DFT results

B2 MnNi, under uniaxial strain of +1.5% in the [111] direction
functional: WC
net moment: 2.19 μB per atom

Heusler AlCo2Ti in Fm-3m, under uniaxial strain of +2% in the [110] direction, other dimensions fixed
functional: r²SCAN
net moment: 0.25 μB per atom
expt.: unstrained AlCo2Ti (Fm-3m): saturation moment per atom = 0.177 μB (at 4.2 or 5 K)

CaFeO4 in I41/a
functional: HSE
net moment: 0.00 μB per atom

CuCd2GaO4 in I-42m
functional: GGA-PBEsol
net moment: 0.02 μB per atom